First-principles data

TiPdTe$_4$ (titanium palladium telluride) (#164), Co$_{\mathrm{Pd}}$, 1 in every 4 substituted by r2SCAN+rVV10 -> cell length a 3.892 Å, cell parameter along the c axis 11.96 Å, mean distance between the dopant and its 6 nearest neighbours 2.539 Å, ΔV/V (per-atom volumes) -1.342 %
Mg4La5Al (P4/mmm) by PET-OMat-S (machine-learned potential) -> V/N 30.4 Å3/atom
NdCoSb$_2$ (neodymium cobalt antimonide) (#129), (100) slab, 4.3 Å thick film by vdW-DF2 (remark: doubtful: it includes the strain energy of another functional's geometry) -> surface energy σ 0.34 J/m^2
Ruddlesden-Popper Ba$_2$SnO$_4$, Ca$_{\mathrm{Sn}}$, 1 in every 5 substituted by PBEsol -> calculated maximum gap around the Fermi energy 2.988 eV, calculated E$_{gap}$ (HOMO-LUMO) 0.000 eV